At the GW (G0W0@PBE) level, YLiOS (space group P3m1) shows a computed smallest valence-to-conduction band gap at the same k-point of 4.098 eV.

At the DFT (PBE) level, PbCdSe$_{2}$ (space group R$\bar{3}$m) shows a lattice constant a of 4.229 Å, a unit-cell parameter c of 20.66 Å, a density ρ of 7.435 g/cm^3 and a mean nearest-neighbor separation of 2.941 Å.

According to DFT (PBE), GeBiSbS4 (space group I-4m2) (at 8 GPa) has a computed VBM–CBM gap of 0.00 eV.

According to PBE+D3(BJ), HfSnS3Se (space group P3m1) has a formation energy per atom of -1.06 eV/atom.

At the DFT (PBEsol) level, LuSc$_{5}$Ta$_{2}$O$_{14}$ (space group C2) (+3.6% biaxial strain in the (001) plane) shows a hole effective mass m$_{h}$* harmonically averaged over directions of 1.797 m₀, an E(ε) − E(0) of 22.18 meV atom⁻¹ and an average in-plane normal stress (+ tensile, − compressive) of 8.487 GPa.

At the SevenNet-0 (machine-learned potential) level, TiNbO$_{4}$ (space group I$\bar{4}$m2) shows a mean atomic volume of 12.7 A^3/atom.

At the r2SCAN meta-GGA level, anatase-type ZrO2 (space group I41/amd) (remark: doubtful: it includes the strain energy of another functional's geometry) shows a total energy with respect to the P42/nmc structure of 17.60 meV atom⁻¹.

At the DFT (PBEsol) level, HfVTi$_{2}$O$_{8}$ (space group Pmm2) shows a net spin moment of 0.08 μ_B/atom.

According to optB88-vdW, LuAl$_{3}$C$_{3}$ (space group P6$_{3}$/mmc) (on the lattice of ScAl3C3) has a D(E) averaged from about 0.4 eV below to about 0.4 eV above E$_{F}$ of 0.034 states/eV per atom.

According to DFT (PBEsol), In$_{2}$GaP$_{3}$ (space group Imm2) has a hole effective mass m$_{h}$* harmonically averaged over directions of 0.147 m₀.

According to rVV10, ThCu$_{2}$ (space group P6/mmm) has a D(E) averaged from about 0.2 eV below to about 0.2 eV above E$_{F}$ of 0.763 states/eV per atom and an average Fermi velocity of 3.948 10⁵ m/s.

At the DFT (PBEsol) level, sarcopside-type Ni$_{3}$P$_{2}$O$_{8}$ (space group P2$_{1}$/c) (remark: doubtful) shows an effective mass of electrons of 5.44 m₀.